DFT results

Within DFT-r2SCAN, BaNiCuGe2 in I-4m2 is found to have a per-atom electron population of the occupied Ge(4s) states of 1.7, a band center ε_4s − EF of occupied Ge states of -8.64 eV, a per-atom electron population of the occupied Ge(4p) states of 3.4 and a band center ε_4p − EF of occupied Ge states of -2.77 eV.